DFT results

We ran DFT-HSE06 on the (100) surface of YHf2Zr3N6 (C2/m) (6.9 Å film) (remark: doubtful: it includes the strain energy of another functional's geometry) and found that its surface energy per unit area is 1.63 J m⁻². We ran DFT-HSE06 on a (101) slab of Al₂Pt₃Nb (No. 123) (5.5 Å film) (remark: doubtful: it includes the strain energy of another functional's geometry) and found that its surface energy per unit area is 1.65 J m⁻². We ran HSE12 on a (10-10) slab of CsBr (No. 194) (12.9 Å film) (remark: doubtful: it includes the strain energy of another functional's geometry) and found that its surface energy per unit area is 0.13 J m⁻². We ran DFT-PBEsol on the (001) surface of In2GaAlSe6 (C2/c) (7.9 Å film) and found that its surface energy per unit area is 0.42 J m⁻². We ran DFT-r2SCAN on a (010) slab of PdSr₂O₄ (No. 55) (4.9 Å film) and found that its surface energy per unit area is 1.59 J m⁻². When a (101) slab of Cu₂Ag₅ (No. 139) (11.3 Å film) is calculated with DFT-r2SCAN, the surface energy per unit area is 1.17 J m⁻². We ran CHGNet 0.3.0 (machine-learned potential) on a (010) slab of ZnHgBe₂Se₄ (No. 8) (7.7 Å film) and found that its surface energy per unit area is 0.17 J m⁻². When a (11-20) slab of Al₂GaNi₄Y (No. 166) (8.0 Å film) is calculated with DFT (LDA) (remark: doubtful: it includes the strain energy of another functional's geometry), the surface energy per unit area is 1.91 J m⁻². We ran DFT (LDA) on a (010) slab of Mg₂CaS₃ (No. 71) (5.4 Å film) (remark: doubtful: it includes the strain energy of another functional's geometry) and found that its surface energy per unit area is 0.51 J m⁻². When a (110) slab of RuTi₃ (No. 123) (8.6 Å film) is calculated with DFT-HSE06 (remark: doubtful: it includes the strain energy of another functional's geometry), the surface energy per unit area is 2.04 J m⁻². We ran DFT-HSE06 on a (100) slab of RuMnScSi₂ (No. 119) (7.7 Å film) (remark: doubtful: it includes the strain energy of another functional's geometry) and found that its surface energy per unit area is 2.06 J m⁻². When a (11-20) slab of Sr₂P (No. 166) (4.5 Å film) is calculated with DFT-PBEsol, the surface energy per unit area is 0.58 J m⁻².